First-principles data

| Crystal | Symmetry | System | Functional | Phonon frequency below which 50% of the heat is carried [cm^-1] | Phonon frequency below which 90% of the heat is carried [cm^-1] |
|---|---|---|---|---|---|
| PdTiTeO6 | P-31c | at 300 K | DFT (r2SCAN) | 65 | 159 |